Computed values

Crystal, Method, Remark, Result
a single N adatom on Ru(0001), RPBE, the same calculation in r2SCAN+rVV10 missed its lab check on barriers, activation energy for adatom hopping along the easiest direction 0.850 eV
a single Mo adatom on one layer of pseudomorphic Ag on Mo(110), r²SCAN+rVV10, not checked against measurements; the clean slab's structure differs between functionals; the added element's arrangement is assumed, activation energy for adatom hopping along the easiest direction 0.190 eV
Mo monomer on Cu(100) with a quarter of the first-layer atoms replaced by In, r²SCAN+rVV10, "not checked against measurements; the adatom is metastable, as it's lower once it enters or rearranges the surface; the adatom is partly embedded, or the surface buckles under it; functionals disagree on its spin; the added element's arrangement is assumed", activation energy for adatom hopping along the easiest direction 0.369 eV; exchange-mechanism migration barrier of the adatom at the surface 0.466 eV
Cu monomer on Ta(110) with a quarter of the first-layer atoms replaced by Co, r²SCAN+rVV10, not checked against measurements; the slab's magnetism may be an artefact; the added element's arrangement is assumed, activation energy for adatom hopping along the easiest direction 0.572 eV; exchange-mechanism migration barrier of the adatom at the surface 0.769 eV